Calculated properties

HSE run on rhombohedral Ag6AsPO8 (R3, #146), (10-10)-plane biaxial strain: -3% (remark: doubtful) finished: energy difference ΔE with respect to the unstrained lattice = 5.421 meV per atom, mean in-plane normal stress in the tension-positive convention = -1.565 GPa
PET-OMAD-S (machine-learned potential) run on tetragonal RuRh8 (I4/mmm, #139), (001)-plane biaxial strain: +1% finished: energy difference ΔE with respect to the unstrained lattice = 4.250 meV per atom, mean in-plane normal stress in the tension-positive convention = 5.049 GPa